Calculated properties

Formula  Symmetry  Case  Theory  Remark  Surface formation energy [J/m2]
Ba3Ru2IrO9  R-3m  (10-14) surface  r2SCAN  -  1.0
TiTc2Sb(110) surface  Fm-3m, #225  -  r²SCAN+rVV10  -  2.4
NaNdPt4(111) surface  F-43m, #216  -  r²SCAN+rVV10  -  1.6
PrNiZn(21-31) surface  P-62m, #189  treated as non-magnetic  r2SCAN  -  1.2
Sr3Cu8Sn4  P63mc  (21-30) surface  r2SCAN  perhaps lowered by a distortion  0.9
calcium boride(110) surface  Pm-3m, #221  -  PBEsol  -  2.4
TbAl4(305) surface  Imma, #74  -  r2SCAN  -  1.3
BaAu2As4(117) surface  Fddd, #70  -  r2SCAN  -  0.5
L21 Ir2MnGa(331) surface  -  -  r2SCAN  -  2.2
B2 HfRu(110) surface  Pm-3m, #221  -  r²SCAN+rVV10  -  2.9
HfWSi  Pnma  (001) surface  r2SCAN  -  2.7
Ca3Zn3Ga8(001) surface  Immm, #71  -  r2SCAN  -  0.8